Simulation summary

formula; case; theory; remark; ω_harm [cm^-1]
InP; Be-O pair (Be_{In}–O_{P}), charge 0, C3v symmetry, local vibrational mode: the 4th highest of 8, mostly of atoms other than the defect's Be and O; r2SCAN; may lie within the host's longitudinal optical band; 346